Task: estimate the r2SCAN result for the P vacancy at the In core of the Lomer dislocation in InP [F-43m, cubic] (Burgers vector 1/2⟨110⟩, line along ⟨110⟩, glide plane (001), core structure: 5/7 ring, one defect per 16.7 Å of line) (remark: not checked against measurements; the crystal between the cell's cores is strongly sheared).
Answer: (+1/-1) transition level above the bulk valence band maximum for the defect in bulk material 0.76 eV